1. Sr2NiPt2 (space group Immm): DFT (r2SCAN) mean Bader basin volume (Sr) 18.7 Å³, mean Bader basin volume (Ni) 19.2 Å³, mean Bader basin volume (Pt) 27.1 Å³
2. Au8InSi2 (space group C2/m): DFT (r2SCAN) energy of formation -0.01 eV per atom
3. GaNi4Sc2Si3 (space group P-4m2): DFT (r2SCAN) volume 13.9 Å³ per atom
4. lead selenide (PbSe) (space group Cm): r²SCAN shifted to the HSE06 gap+SOC calculated onset above band gap 0.14 eV, onset of direct absorption at 10 per μm 1.74 eV, direct absorption at 589 nm 25 per μm, efficiency of an ideal solar cell 0.5 μm thick by direct absorption 27.2 %
5. AgCoPd2 (space group P4/mmm): DFT (r2SCAN) interband ε2 (3 eV) 9.6, interband ε2 (5 eV) 4.7
6. CoFe3La2 (space group R-3m): DFT (r2SCAN) absorption of a small sphere in water (400 to 700 nm) 12 μm²/μm³, absorption of a small sphere in water (700 to 1350 nm) 4.2 μm²/μm³
7. Zr5SnSi2 (space group I4/mcm): DFT (r2SCAN) interband ε2 (0.5 eV) 91, interband ε2 (0.75 eV) 46, interband ε2 (1 eV) 26, interband ε2 (1.25 eV) 17, interband ε2 (1.5 eV) 16, interband ε2 (2 eV) 17
8. Ni3Pd3Sc2 (space group Pmmm): DFT (r2SCAN) electrons per atom (filled shells, Sc 3d) 1.9, band centre from the Fermi level (filled shells, Sc 3d) -2.57 eV, electrons per atom (filled shells, Ni 3d) 8.9, band centre from the Fermi level (filled shells, Ni 3d) -1.50 eV, electrons per atom (filled shells, Pd 4d) 9.3, band centre from the Fermi level (filled shells, Pd 4d) -3.38 eV
9. C5H18Cl3N5O3RuS (space group P21): r²SCAN+rVV10 quadrupole coupling size (S) 16.6 MHz, highest NQR line (S) 8.32 MHz
10. Co6Nb7 μ phase: DFT (r2SCAN) field gradient Vzz (Co) 1.56 ×10²¹ V/m², field gradient's asymmetry (Co) 0.50, quadrupole coupling size (Co) 15.8 MHz, highest NQR line (Co) 3.31 MHz
11. CsPbHgCl5 (space group C2/c): r²SCAN+rVV10 mean Bader charge (Cs) 0.88 e, mean Bader charge (Pb) 1.34 e, mean Bader charge (Hg) 0.90 e, mean Bader charge (Cl) -0.63 e
12. RbZn2(SeO3)2(OH) (space group P-1): DFT (r2SCAN) field gradient Vzz (Rb) 2.50 ×10²¹ V/m², field gradient's asymmetry (Rb) 0.45, quadrupole coupling size (Rb) 8.08 MHz, highest NQR line (Rb) 4.17 MHz, field gradient Vzz (H) 3.74 ×10²¹ V/m², field gradient's asymmetry (H) 0.09